Calculated properties

loss of SiH3 from adsorbed Si3H8, giving SiH3SiH2* and SiH3*, on Si-terminated NbSi2(10-12) already carrying 3.9 N(CH3)2 per nm², 1.53 nm² cell by harmonic transition-state theory on rev-vdW-DF2 (remark: this method missed its lab check on clean surfaces' barriers; the surface itself rearranges; the layer rearranges into a higher form than its reference, and a lower one may exist; an adsorbed state may be short-lived; only an estimate, as no saddle converged) -> log10 of the reverse reaction rate per site in s⁻¹ at unit coverages and 300 °C -1.8
aqueous conversion of [Zn(C2H6O7P2)(H2O)4] (octahedral, singlet, ligand bound by 2 phosphoryl O, protonated at alcohol O and phosphoryl O ×2) to [Zn(C2H6O7P2)(H2O)4] (trigonal bipyramidal, singlet, ligand bound by 1 phosphoryl O, protonated at alcohol O and phosphoryl O ×2), ligand, in any protonation state: 1-hydroxyethane-1,1-diphosphonate by r²SCAN-D4/SMD//B3LYP-D4 with no outer waters (remark: not checked against measurements) -> standard Gibbs energy change (ΔG°, 25 °C) 18.9 kJ mol⁻¹
short-circuited Mo(110)/Pca2_1-HfO2(001)/Mo(110) heterostructure, 8 cation planes thick, bcc Mo strained to fit the film, abrupt single-domain model, polarization counted from cubic fluorite, with 1/2 O added and 1/2 H added for each outermost cation at its top interface, polarized toward the top interface, planes counted from the interface that the polarization points away from by r²SCAN+rVV10 (remark: not checked against measurements) -> cation–anion polar displacement along the film normal in cation plane 8 0.29 Å
amorphous InGaZnO4 (a-InGaZnO4), O atom (neighbours Ga at 1.91 Å (which has 3 O), Zn at 1.97 Å (4 O), In at 2.20 Å (6 O), Zn at 2.24 Å (5 O); 2.88 Å from the defect) at an O vacancy holding one H (charge -1; as H on metal; the missing O was bonded to 1 In, 1 Ga and 1 Zn; nearest metals Zn at 1.7 Å, In at 1.9 Å, Ga at 2.3 Å, Ga at 2.6 Å and Ga at 3.1 Å) by LAK on r²SCAN geometries (remark: such values missed their lab check; a learned potential made the glass; it may ionize in a larger cell; metals trap two of the electrons, and in HSE06 such forms are almost never as stable as charge +1) -> C_Q(¹⁷O) -1.39 MHz, EFG tensor asymmetry 0.80
P-4m2 phase of Si3Ge with oxygen substituted for 2.08% of its silicon atoms (7.5×10²⁰ dopants per cm³), ordered alloy, periodic array of neutral dopants, site beside 2 Si and 2 Ge, at the undoped r2SCAN lattice, site symmetry mm2, no spin-orbit coupling by TASK on r²SCAN geometries (remark: not checked against measurements) -> conduction band velocity renormalization v/v_undoped at the nominal Fermi level for one electron per dopant (corrected for Brillouin-zone folding) 0.90, Bloch spectral weight of the unfolded CB where EF would lie if each dopant donated one electron 85 %, projection of the conduction band onto O atoms at the Fermi energy for one electron per dopant atom 1.4 %, CB weight on replaced host atom (undoped, at EF for n = N_dopant) 1.5 %
BiSbTe3 [P2/m, no. 10], substitutional Rh impurity at the Bi site (Rh_Bi), an ordered alloy by DD-RSH-CAM (remark: this method missed its lab check) -> only stable charge state q 0.00 e
sinoite (disilicon dinitride oxide), C–C complex (C_N–C_N), in its lowest form at each charge by DD-r²SCAN (remark: the supercell may bias an open shell's anisotropy; not checked against measurements) -> lowest principal value of the elastic dipole tensor for q = -1, EF = E_VBM (positive = expansive) 7.6 eV, elastic dipole P_mid (intermediate eigenvalue, positive for outward expansion of the crystal), charge -1, EF = VBM 10.4 eV, highest elastic dipole principal value for the defect with charge -1, Fermi level at the top of the valence band (expansion positive) 15.2 eV
near-interfacial V_O defect with one N atom added, a-HfO2 on a-SiO2, model #2, 1.0 Å into the amorphous HfO2 from interface 1 by HSE06 (remark: one site in one model; a metastable level; this method missed its lab check) -> (+2/+1) charge transition level above the VBM of amorphous HfO2 2.47 eV, (+1/0) charge transition level above the VBM of amorphous HfO2 1.47 eV
amorphous gallium zinc oxide with an atomic Ga:Zn ratio of 1:2, O atom (bonded to 1 Ga and 3 Zn; 2.97 Å from the defect) at an O vacancy (charge +2; the missing O was bonded to 2 Ga and 2 Zn; nearest metals Zn at 2.1 Å, Ga at 2.2 Å, Ga at 2.5 Å, Zn at 2.6 Å and Zn at 3.1 Å) by HSE06 on r²SCAN geometries (remark: such values missed their lab check; a learned potential made the glass; includes a lasting rearrangement of the glass; the sign means little, as η is near 1) -> C_Q(¹⁷O) -3.90 MHz
otherwise H-saturated Ge(110), reaction C2H2(g) → C2H2* (addition to dangling bonds; one C atom bonds to each site) at two top atoms that face each other across a trough (bare Ge and bare Ge), 1.36 nm² cell by RPBE//r²SCAN+rVV10 (remark: not checked against measurements) -> E_ads of the unreacted molecule (negative = bound) 0.05 eV, reaction energy relative to the separated reactants -2.07 eV
bare Ru(0001) surface, band of the C-H stretch of CH3 bonded to N (the highest in wavenumber of 4 such; 2 modes per cell) at the reacting site after the step Ti(NMe2)4 → Ti(NMe2)3* + NMe2*, 1.0 nm² cell by r²SCAN+rVV10 (remark: the product may have lower forms) -> average bond length for the stretching mode 1.089 Å, bond-projected interatomic force constant in Cartesian coordinates 30.2 eV/Å²
fluorinated (-111) facet of m-ZrO2 carrying 18.0 F per square nanometre, ligand transfer F* + HCOOH → HCOO* + HF, which hands HCOO to a top Zr atom (originally bonded to 5 F and 3 O), 1.33 nm² cell by HSE06-D3(BJ)//r²SCAN+rVV10 (remark: r2SCAN+rVV10 missed its lab check on barriers; the product has a lower form; the starting site has a lower form; the surface is metastable, as it has a lower form) -> overall barrier including desorption (largest rise from any state to a later one) 1.43 eV
non-crystalline In–Ga–Zn oxide with [In]:[Ga]:[Zn] = 2:3:1, O atom (bonded to 1 In, 1 Ga and 1 Zn; 3.76 Å from the defect) at interstitial H (charge -1; as a hydroxyl; nearest metals Ga at 2.5 Å, In at 2.6 Å, In at 2.7 Å, In at 3.0 Å and In at 3.2 Å) by LAK on r²SCAN geometries (remark: such values missed their lab check; a learned potential made the glass; it may ionize in a larger cell; metals trap two of the electrons, and in HSE06 such forms are almost never as stable as charge +1) -> C_Q(¹⁷O) 3.45 MHz
gaseous P(NHMe)3, name: tris(methylamino)phosphine by ωB97M-V without VV10//ωB97X-D3(BJ) (remark: not checked against measurements) -> orientationally averaged static electronic polarizability 13.8 Å³
missing O atom with F added, near the boundary of amorphous HfO2 on amorphous Al2O3, 5.0 Å into the amorphous Al2O3 from interface 1 by HISS (remark: one site in one model; includes a wider rearrangement of the stack; a lower state of another sort isn't counted; an unsure charge correction; a lower structure may be missing; not checked against measurements) -> reaction energy of passivation with F2 as the atomic reservoir, EF at midgap of amorphous HfO2 (negative if exothermic) -5.09 eV, reaction energy for passivating the defect with HF and liberating 1/2 H2, Fermi level at the middle of the amorphous HfO2 band gap (exothermic negative) -2.05 eV
ruthenium dioxide (RuO2) [P4_2/mnm, no. 136], Cl interstitial (Cl_i), most stable site, Cl takes a site of O and pushes that atom out, Cl next to 3 Ru and 8 O, host O displaced off the lattice sites, Cl taken from HCl with release of H2 by PBEsol on rescaled r²SCAN geometries (remark: not checked against measurements; run without spin, though r2SCAN would give the crystal moments) -> heat of solution without zero-point correction 5.91 eV, heat of solution with the ZPE correction calculated in r2SCAN 5.93 eV
w-ZnO(0001) parallel-plate capacitor (IrAl(110) plates, shorted, V = 0), 8 cation planes thick, CsCl-type IrAl strained to fit the film, abrupt single-domain model, planes counted from the interface that the polarization points away from by r²SCAN+rVV10 (remark: not checked against measurements; the electrode is strained by up to 6.5%; an electrode reconstructed) -> cation ⟨q_Bader⟩ in cation layer 7 1.27 e, cation ⟨q_Bader⟩ in cation layer 8 1.00 e
ordered Hf0.5Zr0.5O2 [Pc, no. 7], Y–H complex (Y_Hf–H_i), polar orthorhombic phase, Hf and Zr in alternate (001) planes, charge +1, spin 1/2, about C1 symmetry, nucleus: Hf with 7 O at 2.07 to 2.16 Å and 1 H at 2.42 Å, 3.22 Å from the atom with the most spin by r²SCAN on HSE06 geometries (remark: the isotropic part lacks core polarization) -> isotropic hyperfine coupling constant of ¹⁷⁷Hf -5.58 MHz, axial part (A∥ − A_iso)/2 of the ¹⁷⁷Hf hyperfine tensor -0.15 MHz
pristine Mo(110), surface Mo atom (bonded to 10 Mo, and to C of the adsorbate; level with the adsorbate-free surface's top heavy atom; one of 3 alike) beside reacted ZnMe2 (split into CH3Zn (on Mo) and CH3 (on Mo)), coverage 0.89 per nm² by r²SCAN+rVV10 (remark: other products may be lower) -> shortest Mo-Mo bond distance 2.66 Å, max. Mo-Mo bond distance 3.16 Å, bond length between surface Mo and adsorbate C 2.42 Å
zinc-blende SiGe [F-43m], Cr on Si's site, an ordered alloy, charge -1, spin 3/2, about C3v symmetry, nucleus: Ge with 3 Si at 2.36 to 2.37 Å and 1 Cr at 2.45 Å, 2.45 Å from the atom with the most spin by PBEsol on HSE06 geometries (remark: may be spin-contaminated; the isotropic part lacks core polarization) -> isotropic ⁷³Ge hyperfine constant 15.0 MHz, ⁷³Ge dipolar hyperfine constant T (A∥ = a_iso + 2T) 0.54 MHz
β-ZrF4(100) surface, reaction Zr(acnac)3* + F* → Zr vacancy + ZrF(acnac)3(g) (acnac = 4-iminopent-2-en-2-olate) at a top Zr atom (originally bonded to 6 F), 1.54 nm² cell by HSE06-D3(BJ)//r²SCAN+rVV10 (remark: not checked against measurements; a state may be metastable; crowded by its periodic images) -> desorption energy of the volatile etch product 3.03 eV
AlN with dual cation substitution by Mg (25%) and Ge (25%) in the layered-hexagonal (h-BN-type) phase, layers held planar, stress-free, one quasi-random Al24Mg12Ge12N48 cell by r²SCAN+rVV10 -> ECN(N) 4.3, d_mean(N), bond length 1.965 Å
isolated slab of 10 cation layers cut parallel to the (010) plane of β-Ga2O3 (space group C2/m), indexed on a 12.2 × 3.0 × 5.8 Å cell, with 3 NH3 taken up on each face per 69 Å² cell by r²SCAN+rVV10 (remark: not checked against measurements) -> surface energy (mean of both faces, relative to the crystal and free NH3 at 0 K) 0.59 J/m2, E_rel (ref. bulk β C2/m + free NH3, T = 0 K) 126.4 meV per cation, reaction energy per NH3 taken up by the bare film (negative if exothermic) -1.719 eV
short-circuited Mo(110)/wurtzite Al0.67Sc0.33N(0001)/Mo(110) capacitor, 8 cation planes thick, ordered alloy with zigzag chains of the rarer cation, at -1% biaxial strain, bcc Mo strained to fit the film, abrupt single-domain model by RPBE on r²SCAN+rVV10 geometries (remark: the same calculation in r2SCAN+rVV10 missed its lab check; the electrode is strained by up to 5.3%; includes any change in the interface's bonding) -> switching-induced shift of the electron injection barrier (P away from minus toward the electrode) 0.08 eV
gaseous Sc(MeCp)2, name: bis(methylcyclopentadienyl)scandium by binary-encounter-Bethe (BEB) theory on G0W0 levels//ωB97X-D3(BJ) (remark: not checked against measurements) -> peak electron-impact total ionization cross section (TICS) 35.6 Å², electron energy at the peak of the ionisation cross section 70 eV
amorphous indium gallium oxide with an atomic In:Ga ratio of 1:5, In atom (bonded to 6 O; 2.59 Å from the defect) at interstitial H (charge +1; as a hydroxyl; nearest metals Ga at 2.5 Å, In at 2.6 Å, Ga at 2.6 Å, Ga at 2.7 Å and In at 2.8 Å) by r2SCAN (remark: such values missed their lab check, which had only other elements; a learned potential made the glass) -> ¹¹⁵In NQCC (C_Q) -277 MHz, EFG tensor asymmetry 0.87
bare anatase TiO2(101), C atom (bonded to H and 2 C; one of 6 alike) of intact adsorbed MgCp2, coverage 0.86 per nm² by r²SCAN ΔSCF on r²SCAN+rVV10 geometries (remark: its lab check passed, but had no case like this; partly dissociated, with a bond stretched by over 18%) -> C 1s binding energy (referenced to the vacuum level of the adsorbate-free surface, calibrated to one measured line) 288.79 eV
initially bare NbN(100), after replacing 10.3 N per nm² by O, 0.78 nm² cell by RPBE//r²SCAN+rVV10 (remark: a rebuilt layer, which a real surface needn't reach) -> Φ 3.84 eV, work function shift with respect to the unmodified surface 0.84 eV
the intermediate in the aqueous cleavage of the Si-O bond of Si(CH3)(OH)2-OSi(OH)3 (a cluster model of a low-k organosilicate) by two HF, 3 further explicit waters, etchant at 1 mol/L, its parts already together, associative path; at this point: adduct by ωB97M-V/SMD//B3LYP-D4 -> Si-O WBO (bond to leaving group) 0.48, IAO net charge q(Si) of the central atom 1.83 e, q_IAO(leaving O) -1.02 e, WBI of the newly formed Si–F bond 0.47
non-crystalline Al2O3 layer over a non-crystalline InGaZn4O7 underlayer, added N atom (bonded to 1 N at 1.16 Å and 1 Al at 1.94 Å with an angle of 170°; 1.8 Å into the amorphous Al2O3 from the interface) at an O vacancy with 2 N in place of 2 O beside it (charge +5; spin moment 1 μB; 0.9 Å into the amorphous Al2O3 from the interface) in a stack by HSE06 (remark: one small model of the interface; includes a wider rearrangement of the stack; atoms move off their sites) -> net charge on N from ground-state IAO population analysis -0.15 e
non-crystalline In–Ga–Zn oxide with [In]:[Ga]:[Zn] = 1:3:6, O atom (bonded to 1 In, 1 Ga and 2 Zn at 1.96 to 2.13 Å), defect-free, quenched sample 5 by LAK on r²SCAN geometries (remark: such values missed their lab check; a learned potential made the glass) -> C_Q(¹⁷O) 2.00 MHz
wurtzite gallium nitride, Be–In complex (Be_Ga–In_Ga), charge -1, atom: In with 4 N at 2.09 to 2.13 Å, part of the defect by r2SCAN -> net Bader charge on In in the ground state 1.53 e